Simulation summary

HSE06 with spin-orbit coupling where it matters, averaged at 300 K, over all directions run on Cu2 S1 Se3 Si1 Zn1 (space group Cm, #8) finished: average hole effective mass (HSE06) = 0.64 m₀
r²SCAN+rVV10 run on ordered Hg0.5Cd0.5Te (space group P-4m2, #115), (2 1 0) face finished: surface formation energy = 0.3 J/m²
r²SCAN+rVV10 run on C1 Lu1 Rh3 (space group Pm-3m, #221), (1 1 1) face finished: surface formation energy = 2.3 J/m²
r²SCAN+U run on Ni2 O9 V4 (space group Cc, #9) finished: crystallographic density D_x = 5.20 g/cm³, energy relative to the most stable decomposition products = 21 meV per atom
r²SCAN run on Ga1 Mg3 Ni2 (space group Fd-3m, #227), (1 1 0) face (remark: on the Mg2Ni side of (110), next to Ga, Mg and Ni) finished: dissociative chemisorption energy of H2 with fragments on neighbouring sites at the r²SCAN level = -0.67 eV
HSE run on thortveitite-type In2Si2O7 finished: net magnetization = 0.0 μB/atom
r²SCAN+rVV10 run on RhSbTe (space group P213) finished: crystallographic density D_x = 8.81 g/cm³, energy relative to the most stable decomposition products = -66 meV per atom, cohesion energy = 4.24 eV per atom [expt.: RhSbTe (pyrite type): density = 8.96 g/cm³ (298 K, X-ray density)]
r²SCAN run on monoclinic RbTaO3 (space group C2/m) finished: bulk modulus B = 76 GPa
r²SCAN run on Al1 Ir2 Zn1 (space group P4/mmm, #123), (1 0 3) face finished: work function = 4.8 eV
r²SCAN+rVV10 run on La1 O12 Y7 (space group C2/c, #15) finished: volume = 15 A^3/atom
r²SCAN+rVV10 run on tetragonal BiOBr (space group P4/nmm, #129), (0 0 1) face finished: CBM depth below vacuum (semi-local functional) = 4.72 eV, VBM depth below vacuum (semi-local functional) = 7.22 eV [expt.: BiOBr (P4/nmm): ionisation energy = 5.94 eV (as-prepared powder, UPS)]
r²SCAN+rVV10 run on Mg1 Nd2 O6 Sn1 (space group P2_1/c, #14) finished: bulk modulus B = 161 GPa
a hydrogen-like model (on r²SCAN's band mass) run on ordered In1.5Ga0.5O3 (space group R-3, #148), Sn_In center (remark: a hydrogen-like estimate) finished: donor transition level below the conduction band minimum = 0.02 eV, ionization energy of the deepest defect level, measured from the nearer band edge = 0.02 eV
the study of a defect (r²SCAN, against HSE06's band edges) run on perovskite YGaO3 (space group Pnma, #62), Br_i center finished: E_form (mid-gap Fermi level, growth conditions favoring the defect) = 8.97 eV, interstitial E_f at E_F = E_g/2 (elemental chemical potential) = 7.89 eV
HSE06+TS (on r²SCAN+rVV10's structures) run on O1 Sn1 (space group Pmn2_1, #31), scheme: MBD-FI, parts: layers finished: HSE06+TS exfoliation energy = 26.1 meV/Å²
r²SCAN, at 300 K with vibrations run on rock-salt HfC (space group Fm-3m) finished: r2SCAN volume at room temperature including vibrational effects = 12.59 A^3/atom